DFT results

- bare MgO(100), surface Mg atom (bonded to 5 O, and to O of the adsorbate; 0.1 Å above the adsorbate-free surface's top heavy atom; one of 2 alike) beside reacted acetic acid (split into C2H3O2 (on Mg) and H (on O)), coverage 0.71 per nm²: HSE06 ΔSCF on r2SCAN+rVV10 geometries (remark: its calibration, in a metal, may not carry over; other products may be lower) Mg 2p3/2 core-electron binding energy (CEBE) from the adsorbate-free substrate's vacuum level on a scale anchored to one measured line 53.84 eV